DFT results

transition-state theory on r²SCAN+rVV10 predicts that the reaction O-H* + HfCp(NMe2)3 → O-Hf(C5H5)(NMe2)2* + HNMe2 (HfCp(NMe2)3 = (cyclopentadienyl)tris(dimethylamido)hafnium) at a full inhibitor layer of butanethiol (bound by BuSH + OH* → C4H9S* + H2O; 3.3 per nm²) on amorphous HfO2 with 6.7 OH per nm² (1.19 nm² cell, gas at 10 Pa) (remark: not checked against measurements; one patch of a glass that a learned potential made; with estimated vibrations) has a log10(ν / s⁻¹) of the reaction out of the adsorbed state at 250 °C of 11.7 and a log10 of the rate constant from the adsorbed state in s⁻¹ at 250 °C of -2.8.

transition-state theory on r²SCAN+rVV10 predicts that the reaction triazole → C2H2N3* + H* (by N-H scission, opening one of the surface's Si-O bonds; triazole = 1,2,4-triazole) on methyl-functionalized amorphous SiO$_2$ (model of SiOCH) with 2.8 Si-CH$_3$/nm² and 1.4 OH/nm² (in-plane cell area 1.45 nm², pressure of the gas 10 Pa) (remark: this method missed its lab check on sticking probabilities; one patch of a glass that a learned potential made; the slab may have a lower form; with estimated vibrations) has a log10(ν / s⁻¹) of the reaction out of the adsorbed state at 250 °C of 12.1 and a log10 of the rate constant from the adsorbed state in s⁻¹ at 250 °C of -8.4.

transition-state theory on r²SCAN+rVV10 gives the reaction Mo(PhEt)2 → Mo(PhEt)* + PhEt* (Mo(PhEt)2 = bis(ethylbenzene)molybdenum) at a full inhibitor layer of butanethiol (bound by BuSH → C4H9S* + ½ H2; 5.6 per nm²), less one molecule per cell, on clean (100) surface of TiN (in-plane cell area 1.78 nm², pressure of the gas 10 Pa) (remark: not checked against measurements; from a constrained structure, not a true saddle; its electronic state is in doubt; the inhibitors move aside, over an unknown barrier; the reference layer relaxed to a lower form; with estimated vibrations) a log10(ν / s⁻¹) of the reaction out of the adsorbed state at 250 °C of 12.8 and a log10 of the rate constant from the adsorbed state in s⁻¹ at 250 °C of -67.6.

transition-state theory on r²SCAN+rVV10 gives the reaction HfCl4 → HfCl3* + Cl* at a full inhibitor layer of benzaldehyde (bound by benzaldehyde → C7H5O* + ½ H2; 2.5 per nm²) on clean ruthenium (0001) surface (in-plane cell area 1.57 nm², pressure of the gas 10 Pa) (remark: not checked against measurements; the inhibitors move aside, over an unknown barrier; with estimated vibrations) a log10(ν / s⁻¹) of the reaction out of the adsorbed state at 250 °C of 13.1 and a log10 of the rate constant from the adsorbed state in s⁻¹ at 250 °C of -0.3.

transition-state theory on r²SCAN+rVV10 predicts that the reaction [C4H4N]* + HfCp(NMe2)3 → NMe2* + [C4H4N]Hf(C5H5)(NMe2)2* (HfCp(NMe2)3 = (cyclopentadienyl)tris(dimethylamido)hafnium) at a full inhibitor layer of pyrrole (bound by pyrrole → C4H4N* + ½ H2; 4.0 per nm²), less one molecule per cell, on clean copper (111) surface (in-plane cell area 1.48 nm², pressure of the gas 10 Pa) (remark: not checked against measurements; from a constrained structure, not a true saddle; with estimated vibrations) has a log10(ν / s⁻¹) of the reaction out of the adsorbed state at 250 °C of 12.7 and a log10 of the rate constant from the adsorbed state in s⁻¹ at 250 °C of 4.6.

transition-state theory on r²SCAN+rVV10 predicts that the reaction N-H* + HfCp2Me2 → N-Hf(C5H5)Me2* + CpH (HfCp2Me2 = bis(cyclopentadienyl)dimethylhafnium) on a-Si$_3$N$_4$ with an areal density of 4.3 per nm² for NH$_2$ and 4.3 per nm² for NH (in-plane cell area 1.16 nm², pressure of the gas 10 Pa) (remark: this method missed its lab check on sticking probabilities; an approximate top, which may be no true saddle; its edge-sharing tetrahedra may be unusually reactive; one patch of a glass that a learned potential made; the slab has a lower form; with estimated vibrations) has a log10(ν / s⁻¹) of the reaction out of the adsorbed state at 250 °C of 11.9 and a log10 of the rate constant from the adsorbed state in s⁻¹ at 250 °C of -6.6.

transition-state theory on r²SCAN+rVV10 predicts that the reaction [C2H6N]* + HfCp2Cl2 → Cl* + [C2H6N]Hf(C5H5)2Cl (HfCp2Cl2 = dichlorobis(cyclopentadienyl)hafnium) at a full inhibitor layer of bis(dimethylamino)dimethylsilane (bound by SiMe2(NMe2)2 → SiC4H12N* + C2H6N*; 1.3 per nm²) on clean tungsten (110) surface (in-plane cell area 1.48 nm², pressure of the gas 10 Pa) (remark: not checked against measurements; from a constrained structure, not a true saddle; with estimated vibrations) has a log10(ν / s⁻¹) of the reaction out of the adsorbed state at 250 °C of 12.0 and a log10 of the rate constant from the adsorbed state in s⁻¹ at 250 °C of -4.6.

transition-state theory on r²SCAN+rVV10 predicts that the reaction HfCp(OMe)3 → Hf(OMe)3* + C5H5* (HfCp(OMe)3 = (cyclopentadienyl)trimethoxohafnium) on clean molybdenum (110) surface (in-plane cell area 1.12 nm², pressure of the gas 10 Pa) (remark: this method missed its lab check on sticking probabilities; from a constrained structure, not a true saddle; with estimated vibrations) has a log10(ν / s⁻¹) of the reaction out of the adsorbed state at 250 °C of 12.4 and a log10 of the rate constant from the adsorbed state in s⁻¹ at 250 °C of 3.6.

transition-state theory on r²SCAN+rVV10 gives the reaction O-H* + Ru(EtCp)2 → O-Ru(EtCp)* + EtCpH (Ru(EtCp)2 = bis(ethylcyclopentadienyl)ruthenium) at a full inhibitor layer of butylphosphonic acid (bound by BuPO3H2 + OH* → PC4H10O3* + H2O; 5.4 per nm²), less one molecule per cell, on a-Al$_2$O$_3$ with an OH site density of 7.2 sites/nm² (in-plane cell area 1.11 nm², pressure of the gas 10 Pa) (remark: not checked against measurements; a structure isn't fully relaxed; from a constrained structure, not a true saddle; one patch of a glass that a learned potential made; the reference layer relaxed to a lower form; the slab has a lower form; with estimated vibrations) a log10(ν / s⁻¹) of the reaction out of the adsorbed state at 250 °C of 11.9 and a log10 of the rate constant from the adsorbed state in s⁻¹ at 250 °C of -46.6.